DFT results

Calculations on a Cs2Au3(001) slab (space group Immm, #71) with r²SCAN+rVV10 yield a surface energy of 0.37 J/m2.
Calculations on an Al2CN(100) slab (space group Pm, #6) with r²SCAN yield a surface energy of 0.28 J/m2.
With r²SCAN+rVV10, Reuss's bound at 300 K, we obtain for 2H-LiTaSe2 (space group P6_3/mmc, #194) a Reuss bulk modulus at 300 K by r2SCAN of 72.6 GPa.
With GGA-PBEsol, we obtain for half-Heusler MgCuSn (wavelength: 633, thickness: 10) a least plasma energy over polarisations of 7.06 eV, a ratio of the second-greatest to the greatest of the three principal plasma energies of 1, a width of the clear window above the lowest plasmon of 0.00 eV, a reflectance at 633 nm of 20 %, a plasmonic quality −ε1/ε2 at 633 nm of 0.00 and a lightness L* of 68.
Calculations on CaNiCuP2 (space group I-4m2, #119) with r²SCAN yield a logarithmic mean energy of the phonons that couple in r2SCAN of 20.5 meV and a product of λ and the phonons' mean square energy in r2SCAN of 141 meV².
Calculations on Bi2In2Se5 (space group P-3m1) with G0W0@r²SCAN yield a narrowing of the bands at the Fermi level by G0W0 from r2SCAN of -5 %, an occupied bandwidth by G0W0 from r2SCAN of 7.14 eV and a quasiparticle weight Z at the Fermi level by G0W0 from r2SCAN of 0.72.
Calculations on wurtzite-derived orthorhombic ZnSnN2 (space group Pna2_1, #33) (temperature: 300) with Boltzmann equation in PET-MAD, on a structure that the potential relaxed and DFT didn't yield a mean lattice thermal conductivity at 300 K by the Boltzmann equation in a learned potential of 45.96 W/(m K), a lattice thermal conductivity in its best direction at 300 K by the Boltzmann equation in a learned potential of 49.28 W/(m K), a lattice thermal conductivity in its worst direction at 300 K by the Boltzmann equation in a learned potential of 43.63 W/(m K), a ratio of the best direction's lattice thermal conductivity to the worst's at 300 K by the Boltzmann equation in a learned potential of 1.13, a mean lattice thermal conductivity with one isotope of each element at 300 K by the Boltzmann equation in a learned potential of 52.98 W/(m K) and a mean width of the phonons, as a share of their frequency, at 300 K by the Boltzmann equation in a learned potential of 0.45 %.
Calculations on TcRuB4 (space group Pmmn) with r²SCAN yield a bulk modulus of 319 GPa.
Calculations on MgAl2Si6 (space group Pm, #6) with r²SCAN yield a calculated band gap of 0.00 eV.
With r²SCAN+rVV10, we obtain for Na2SnBi3 (space group Pmn2_1, #31) a bulk modulus of 26 GPa.
With r²SCAN, we obtain for TaCo4Ga3 (space group R-3m, #166) a largest atomic moment of 0.84 μB, a magnetisation of 0.30 T, a size of the spin polarisation at Fermi level of 21 % and a lead of parallel spins over the best other order of 13 meV per magnetic atom.
With r²SCAN, we obtain for TiSb (space group P6_3/mmc, #194) a calculated band gap of 0.00 eV.
Calculations on In2AsP (space group P-4m2, #115) (temperature: 300) with Boltzmann equation in PET-MAD, on a structure that the potential relaxed and DFT didn't yield a mean lattice thermal conductivity at 300 K by the Boltzmann equation in a learned potential of 37.18 W/(m K), a lattice thermal conductivity in its best direction at 300 K by the Boltzmann equation in a learned potential of 38.37 W/(m K), a lattice thermal conductivity in its worst direction at 300 K by the Boltzmann equation in a learned potential of 34.81 W/(m K), a ratio of the best direction's lattice thermal conductivity to the worst's at 300 K by the Boltzmann equation in a learned potential of 1.10, a mean lattice thermal conductivity with one isotope of each element at 300 K by the Boltzmann equation in a learned potential of 37.26 W/(m K) and a mean width of the phonons, as a share of their frequency, at 300 K by the Boltzmann equation in a learned potential of 0.97 %.
With r²SCAN, we obtain for a Ru4Te7Se(10-11) slab (space group R3, #146) a surface energy of 0.86 J/m2.
With r²SCAN, we obtain for TiMoC2 (space group R-3m, #166) a volume of 10.2 Å³/atom.
With r²SCAN, we obtain for Mg3Ta3W2Au4 (space group P4/mmm, #123) a shear modulus of 51 GPa and a Young's modulus of 136 GPa.